Simulation summary

TaHfC2 (P4/mmm, No. 123), lattice fixed to that of TaNbC2; PET-OMat-S (machine-learned potential); lowest optical phonon at the zone centre (negative if imaginary) 168.8 cm⁻¹
NbTaN2 (P-6m2, No. 187); PET-OMat-S (machine-learned potential); shear modulus (Hill average) 218.0 GPa; Young's modulus (Hill average) 536.4 GPa; elastic constant C11 615.6 GPa; elastic constant C12 192.0 GPa; elastic constant C13 151.7 GPa; elastic constant C33 770.8 GPa